We ran r²SCAN on HSE06 geometries on C on N's site next to Hf on Al's site in wurtzite AlN (P63mc) (charge -1, spin 1/2, about Cs symmetry, nucleus: Al with 4 N at 1.90 to 1.94 Å, 2.95 Å from the atom with the most spin, mean of 2 alike) (remark: the isotropic part lacks core polarization) and found that its isotropic component of the aluminum-27 hyperfine interaction is 22.3 MHz and its ²⁷Al dipolar hyperfine coupling b (A_∥ = a_iso + 2b) is 10.1 MHz.